crystal	symmetry	functional	result
palladium hafnium oxide Pd$_2$HfO$_5$	#10	r2SCAN	density 8.31 g/cm³; energy above competing phases 115 meV/atom; cohesive energy 5.22 eV/atom; states at Fermi level 0.19 per eV per atom
AgCu2Se2	P21/c	r²SCAN+rVV10	net magnetic moment 0.00 μB/atom
lanthanum iron silicide LaFe$_4$Si$_2$	#65	r2SCAN	volume 15.7 Å³/atom
tetragonal TiReO4	I41md, no. 109	r2SCAN	shear modulus 113 GPa; Young's modulus 296 GPa
Al2ZrS5	P3m1	r²SCAN+rVV10	net magnetic moment 0.00 μB/atom
palladium antimonide Pd$_8$Sb	#139	r2SCAN	bulk modulus 177 GPa
Ti12MnC6	R-3	r2SCAN	formation energy -0.66 eV/atom
Sr2N2Se	I41/amd	r2SCAN	volume 21.4 Å³/atom